Computed values

According to r2SCAN+rVV10, a 4-atom manganese cluster supported on bare β-Si₃N₄(0001) (lowest in energy among the heaped or upright isomers) (remark: an atom lies within the surface; the surface is metastable, as it has a lower form) has a smallest Mn-Mn separation within the cluster of 2.66 Å, a minimum distance to surface N atoms of 2.00 Å, a Bader net charge on the supported cluster (positive = electron-deficient) of 2.96 e, a total Hirshfeld spin moment of the cluster of 17.2 Bohr magnetons and a binding energy of the cluster to the surface, relative to the free cluster in the same frozen geometry (positive if bound) of 11.17 eV.